First-principles data

At the r2SCAN level, orthorhombic Hf$_{5}$TaFe$_{6}$ (Cmmm) shows a formation energy per atom of -0.12 eV per atom. At the r²SCAN+rVV10 level, Y3Zr3RuBi2 (P-62m) shows a second-order elastic constant C$_{11}$ of 138 GPa, a second-order elastic constant C$_{12}$ of 55.1 GPa, a second-order elastic constant C$_{13}$ of 58.3 GPa, a second-order elastic constant C$_{33}$ of 107 GPa and a second-order elastic constant C$_{44}$ of 58.6 GPa. At the r2SCAN level, Sc6PdGa2 (Immm) shows an atomic volume of 20.9 A^3/atom. At the r2SCAN level, cubic LuNi$_{4}$Au (F$\bar{4}$3m) shows a bulk elastic modulus of 171 GPa.